* Sr3SnOSe4 [Pa-3, No. 205]: DFT (r2SCAN) formation energy per atom -1.9 eV atom⁻¹
* Cu4OI2 [Cmme]: r2SCAN+rVV10 formation energy per atom -0.3 eV atom⁻¹
* Cr2SiBi [P4/nmm, No. 129]: r2SCAN+rVV10 formation energy per atom 0.1 eV atom⁻¹
* Ba2CoNi4Ge4 [C2/m]: DFT (r2SCAN) formation energy per atom -0.4 eV atom⁻¹
* Y2IrO5 [P-1, No. 2]: DFT (r2SCAN) formation energy per atom -2.7 eV atom⁻¹
* AuSnF3 [P-1, No. 2]: r2SCAN+rVV10 formation energy per atom -2.0 eV atom⁻¹
* ZrSi3 [Cmcm]: DFT (r2SCAN) formation energy per atom -0.3 eV atom⁻¹
* Cu2RuS3 [Pmmn, No. 59]: r2SCAN+rVV10 formation energy per atom -0.2 eV atom⁻¹
* Ir2OsO6 [Pbcn, No. 60]: DFT (r2SCAN) formation energy per atom -0.9 eV atom⁻¹
* BaAs2O6 [Fd-3m, No. 227]: DFT (r2SCAN) formation energy per atom -1.8 eV atom⁻¹
* CoPt2Te4 [P3m1, No. 156], spin-restricted: r2SCAN+rVV10 formation energy per atom -0.3 eV atom⁻¹
* Ni2WO5 [P-1]: r2SCAN+U formation energy per atom -1.6 eV atom⁻¹
* Fe2RhAl3 [C2/m, No. 12]: DFT (r2SCAN) formation energy per atom -0.5 eV atom⁻¹
* Fe6InRh5O18 [P3, No. 143]: r2SCAN+U formation energy per atom -1.4 eV atom⁻¹
* Ni2InSb3 [C222_1, No. 20]: r2SCAN+rVV10 formation energy per atom 0.0 eV atom⁻¹
* W2Mo2Fe3 [P6/mmm, No. 191]: DFT (r2SCAN) formation energy per atom 0.1 eV atom⁻¹